DFT-r2SCAN run on BaCaCdAs2(100) slab [Cmc2_1, #36], slab thickness = 8.8 Å finished: surface energy = 0.85 J/m2
PET-MAD-S 1.6 (machine-learned potential) run on Sr2LaF8(001) slab [Immm, #71], slab thickness = 6.1 Å finished: surface energy = 0.82 J/m2
DFT-r2SCAN run on ordered Hf0.8Ti0.2N(110) slab [I4/m, #87], slab thickness = 19.9 Å finished: surface energy = 2.44 J/m2
DFT-r2SCAN run on TaNiCu(11-20) slab [P-6m2, #187], slab thickness = 10.3 Å finished: surface energy = 2.61 J/m2
DFT-r2SCAN run on Cs2LuAgF6(110) slab [Fm-3m, #225], slab thickness = 12.9 Å finished: surface energy = 0.34 J/m2
DFT-HSE06 run on BaSrRhGe [R3m], (11-20) surface, 6.5 Å film (remark: doubtful: it includes the strain energy of another functional's geometry) finished: surface energy = 0.56 J/m2
optPBE-vdW run on orthorhombic lanthanum titanium trioxide(100) slab [Pnma, #62], slab thickness = 11.2 Å (remark: doubtful: it includes the strain energy of another functional's geometry) finished: surface energy = 1.30 J/m2
DFT-PBEsol run on In2GaTe3(100) slab [I4/mmm, #139], slab thickness = 4.3 Å finished: surface energy = 0.28 J/m2
DFT-PBEsol run on Y3AuZn2 [P-3m1], (11-20) surface, 5.0 Å film finished: surface energy = 1.16 J/m2
DFT-HSE06 run on ordered Mg0.5Zn0.5Te(010) slab [Pna2_1, #33], slab thickness = 13.3 Å finished: surface energy = 0.26 J/m2
DFT-r2SCAN run on Fr2NbBr6 [Fm-3m], (111) surface, 12.4 Å film finished: surface energy = 0.08 J/m2
r2SCAN+SOC run on InAl3AsSb3 [Cm], (010) surface, 4.3 Å film (remark: doubtful: it includes the strain energy of another functional's geometry) finished: surface energy = 0.48 J/m2
DFT-HSE06 run on Sc5BiTe4(010) slab [Immm, #71], slab thickness = 8.8 Å (remark: doubtful: it includes the strain energy of another functional's geometry) finished: surface energy = 0.36 J/m2
mBEEF run on ScAuGa [P63/mmc], (11-20) surface, 8.8 Å film (remark: doubtful: it includes the strain energy of another functional's geometry) finished: surface energy = 1.57 J/m2
DFT-r2SCAN run on MgBe2P2(11-20) slab [P-3m1, #164], slab thickness = 10.9 Å finished: surface energy = 0.93 J/m2
DFT-HSE06 run on KTe [P63/mmc], (11-20) surface, 11.1 Å film finished: surface energy = 0.22 J/m2
r2SCAN+rVV10 run on HfZr2Zn3(101) slab [P4/mmm, #123], slab thickness = 12.4 Å finished: surface energy = 2.29 J/m2
SG4 run on CuGa2AsSe2(100) slab [Cmc2_1, #36], slab thickness = 11.9 Å (remark: doubtful: it includes the strain energy of another functional's geometry) finished: surface energy = 0.25 J/m2
DFT-r2SCAN run on ScGeTe(100) slab [P4/nmm, #129], slab thickness = 5.7 Å finished: surface energy = 1.05 J/m2
DFT-PBEsol run on SrAgTeF(100) slab [P4/nmm, #129], slab thickness = 8.6 Å finished: surface energy = 0.55 J/m2
DFT-r2SCAN run on Ni2CuIn2(10-10) slab [P-3m1, #164], slab thickness = 10.7 Å finished: surface energy = 1.58 J/m2
DFT-PBEsol run on Au5Cu2(001) slab [C2/c, #15], slab thickness = 7.3 Å (remark: doubtful: the cells may differ in a second way, such as a distortion that only some of them made, so their differences needn't come from the stated change) finished: surface energy = 1.23 J/m2
DFT-PBEsol run on BaAg2Al(10-10) slab [R-3m, #166], slab thickness = 7.9 Å finished: surface energy = 0.93 J/m2
SOGGA run on PdNi3(10-10) slab [R-3m, #166], slab thickness = 4.4 Å (remark: doubtful: it includes the strain energy of another functional's geometry) finished: surface energy = 2.38 J/m2
DFT-r2SCAN run on HfZrCN [P3m1], (11-20) surface, 4.8 Å film finished: surface energy = 2.98 J/m2
DFT (LDA) run on Ti3Sb(111) slab [Pm-3m, #221], slab thickness = 4.7 Å (remark: doubtful: it includes the strain energy of another functional's geometry) finished: surface energy = 1.56 J/m2
DFT-PBEsol run on GaAlNAs(110) slab [P222_1, #17], slab thickness = 3.6 Å finished: surface energy = 0.27 J/m2
DFT-r2SCAN run on LaZrNi2Ge2(11-20) slab [P-3m1, #164], slab thickness = 4.2 Å finished: surface energy = 1.58 J/m2
DFT-r2SCAN run on Mg5Zn(110) slab [P4/mmm, #123], slab thickness = 4.5 Å finished: surface energy = 0.79 J/m2
DFT-HSE06 run on Ru4Ni3 [C2/m], (100) surface, 8.5 Å film (remark: doubtful: it includes the strain energy of another functional's geometry) finished: surface energy = 3.03 J/m2
WC run on Hf2ZrCoCu2Al3(110) slab [Amm2, #38], slab thickness = 5.6 Å (remark: doubtful: it includes the strain energy of another functional's geometry) finished: surface energy = 2.52 J/m2
AM05 run on Au2Cu(001) slab [I4/mmm, #139], slab thickness = 21.9 Å (remark: doubtful: it includes the strain energy of another functional's geometry) finished: surface energy = 1.11 J/m2